{"formula": "D019 WIr₃", "sg": "P6₃/mmc, #194", "xc": "DFT-PBEsol", "resistivity of a square wire of width 8 nm at 300 K [μΩ-cm]": 20.7}